A neutral missing Rh atom (V_Rh) in LaNiRhSn2 (space group P4/nmm) (30-atom simulation cell) was studied in PBEsol, where its DOS near EF (about ±0.4 eV) equals 0.601 states/eV per atom. Sn substituting for In in ZrPtPdIn (space group F-43m) (1 in 8) was studied in optB88-vdW, where its DOS near EF (about ±0.4 eV) equals 0.570 states/eV per atom.